* Al3BAs2P2 (Cm): HSE (remark: doubtful: it includes the strain energy of another functional's geometry) formation energy referenced to the Cm phases of Al3BAs4 and Al3BP4 -6.980 meV/atom